Calculated properties

According to ωB97M-V/C-PCM//B3LYP-D4, the SiH2(SiH3)-H + CH3COOOH reaction (Si-H oxidation in water, cluster model of Si) (3 additional explicit water molecules, 1 M etchant, stepwise oxidation) (remark: this method missed its lab check; the change with temperature is unreliable) has a log10(k_Eyring/s⁻¹) per bond at 80 °C with 1 mol/L etchant of -11.1.
At the r²SCAN+rVV10//rev-vdW-DF2 level, SiFI* on NiSi(010) (Ni/Si termination, cell with b < a < c) (remark: the same calculation in rev-vdW-DF2 missed its lab check; some starts fell apart, so it may be short-lived) shows a formation energy ΔEf with respect to gaseous HF, SiH4, HI and H2 of -3.60 eV.
At the r²SCAN+rVV10 level, a free-standing (111) slab of polar orthorhombic (Pca21) ZrO2 with 5 cation layers (polar axis: c, biaxial strain: -3%, adsorbates: none, face labels: by as-cut polarization) (remark: not checked against measurements; the film left that phase as it relaxed, and what it became depends on the search) shows an average metal–oxygen bond distance for O bonded to 3 cations at the positively poled surface of 2.20 Å, a mean Bader charge qB of μ_3-O at the surface on the positive side of the polarization of -1.34 e, an average metal–oxygen bond distance for O bonded to 4 cations at the positively poled surface of 2.19 Å and a mean Bader charge qB of μ_4-O at the surface on the positive side of the polarization of -1.34 e.
At the HSE06 level, a substitutional N impurity at the O site in β-gallium(III) oxide [C2/m] (charge +2, spin 1/2, on the O site with 3 Ga at a mean 1.91 Å, about C1 symmetry, nucleus: Ga with 5 O at 1.90 to 2.00 Å, 2.98 Å from the atom with the most spin) (remark: the isotropic part lacks core polarization) shows a principal value of A(⁶⁹Ga) closest to zero of -8.45 MHz, an intermediate-magnitude principal value of the ⁶⁹Ga hyperfine tensor of -12.7 MHz and a largest-magnitude principal value of the ⁶⁹Ga hyperfine tensor of -12.8 MHz.